DFT results

| formula | space group | theory | calculated band gap [eV] |
|---|---|---|---|
| ordered Mg0.5Hg0.5O | R-3m, #166 | HSEsol | 3.14 |
| K2Au3Si4O8 | P-1, #2 | r2SCAN | 0.00 |
| TlSc3Ta11C7S14 | R3 | r2SCAN | 0.00 |
| NaTi2Cl6 | C2/m, #12 | r2SCAN+U | 0.59 |
| Y2MoO5 | C2/m, #12 | HSE06 | 1.21 |
| RaCd18Zn17Se36 | P-4m2 | HSEsol | 1.72 |
| SnGe2I6 | Fdd2 | HSE06 | 2.42 |
| Tl2Ti5O11 | P21/m, #11 | r2SCAN+U | 3.30 |
| Na6Mg3Si4Se12 | P2, #3 | r2SCAN+rVV10 | 2.95 |
| Li2HfCl6 | R-3 | r2SCAN+D4 | 4.58 |
| Na2Ge2O5 | P21/c | HSE06 | 4.93 |
| PtHfS4 | P-3m1, #164 | HSE06 | 1.42 |
| TlAl7P8S32 | P2, #3 | HSE06+D3 | 3.14 |
| YAl3N4 | Cm, #8 | HSE06 | 3.72 |
| Zr8Ge3Si12P | Pmm2 | r2SCAN | 0.00 |
| Ni12In2AlTe2 | I4mm, #107 | PBEsol | 0.00 |
| SrBi2O2F4 | I4/mmm, #139 | HSE06 | 4.17 |
| AgAu2Sc3O6 | Cmcm, #63 | HSE06 | 3.15 |
| NaSr5GeSe5 | Pm | r2SCANh | 2.23 |
| Zn3OF4 | P-4m2, #115 | DD-r2SCANH with spin-orbit coupling | 7.17 |
| Zn15PdSn8O32 | C2/m, #12 | HSEsol | 1.54 |
| CsCuMgTe2 | I-4m2, #119 | HSE06 | 2.78 |
| Na12Nb4O15(O2) | Cm, #8 | HSE06 | 4.72 |
| CaAlSnN3 | Cm, #8 | HSE06 | 2.85 |